At the TM level, a neutral native As interstitial (As_i) in SrPtCuAs2 (P4/nmm) (pure-element reservoirs, 30-atom supercell) (remark: doubtful: it includes the strain energy of another functional's geometry) shows a formation enthalpy of 1.6 eV.
At the DFT (r2SCAN) level, the (110) face of VMn2Zn (P4/mmm) (film thickness 4.1 Å) (remark: doubtful) shows a magnetic moment of 1.2 Bohr magnetons per atom.
According to DFT (LDA), Cu4Cd2Si2TeSe7 (Cm) (remark: doubtful: it includes the strain energy of another functional's geometry) has a ΔHf of -0.2 eV/atom.
According to PBEsol+DMFT, Zn incorporated on the Al sublattice (Zn_Al) in V6AlSn (Pm-3) (on 1 of 4 sublattice sites) has a largest screened d-shell local moment in the paramagnetic phase of 0.490 μB and a maximum equal-time d-shell moment of 1.969 μB.
According to DFT (r2SCAN), the neutral Sr vacancy (VSr) (site 4 of 4) in ordered Ba0.375Sr0.625TiO3 (P4/mmm) (calculated in a cell of 40 atoms) has an average nearest-neighbor outward relaxation at the defect site of 0.077 Å and a max. displacement of host atoms of 0.084 Å.
According to DFT (r2SCAN), Al incorporated on the Ni sublattice (AlNi) (site 1 of 2) in TiNi2 (P6_3/mmc) (on 1 of 24 sublattice sites) has an a-axis length of 4.717 Å, a unit-cell edge length c of 7.672 Å, a mean distance between the dopant and its 6 nearest neighbours of 2.361 Å and a ΔV_atom/V_atom of 0.789 %.
At the vdW-DF-cx level, Ge incorporated on the Bi sublattice (Ge_Bi) in Zn2BiVO6 (P-1) (on 1 of 4 sublattice sites) (remark: doubtful: it includes the strain energy of another functional's geometry) shows an energy of substitution of 1.0 eV.
According to hybrid DFT (HSE06), the (100) face of ordered Ba0.8Ca0.2F2 (I4/m) (film thickness 9.5 Å) has a nearest-neighbor distance averaged over all atoms of 2.422 Å, a film thickness (nucleus to nucleus) of 8.357 Å and a shortest interatomic distance of 2.208 Å.
According to DFT-PBEsol, the (100) surface of Rh3Pt (I4/mmm) (9.5 Å film) has a vacuum work function of 5.3 eV.
At the DFT (r2SCAN) level, Sc2Rh5CuB2 (P4/mbm) shows an a-axis length of 9.216 Å and a unit-cell edge length c of 3.047 Å. When Sc2Rh5CuB2 (P4/mbm) is measured, a = 9.267, c = 3.029 Å (298 K).
According to DFT-PBEsol, S incorporated on the O sublattice (SO) (site 2 of 4) in UI2O8 (P2_1/c) (on 1 of 32 sublattice sites) has an energy of substitution of 3.5 eV.
According to SevenNet-l3i5 (machine-learned potential), neutral Cu on the Y site (CuY) in YCuAs2 (C2/m) (pure-element reservoirs, 32-atom supercell) has a formation enthalpy of 4.4 eV.
According to DFT-PBEsol, V substituting for Al in AgAlO2 (P63/mmc) (1 in 8) has a total magnetization of the cell of 1.938 μB and a highest spin moment of any atom of 1.420 μB.
At the MS-B86bl level, the (10-10) surface of Hf2Fe3Sn (P63/mmc) (13.1 Å film) shows a magnetic moment of 0.8 Bohr magnetons per atom.
At the DFT-PBEsol level, the neutral N vacancy (VN) (next to 2 Al and 4 Sc) in YSc4AlN6 (Cm) (calculated in a cell of 24 atoms) shows a theoretical energy gap between occupied and unoccupied states of 0.000 eV.
According to DFT (r2SCAN), neutral Au on the Ge site (AuGe) (site 2 of 3) in Ca2Ir3AuGe4 (P-4m2) (calculated in a cell of 30 atoms) (remark: doubtful: the average over energy may be far from the value at the Fermi level itself, and can even change the other way) has an average DOS within approximately ±0.4 eV of the Fermi level of 0.543 states/eV per atom.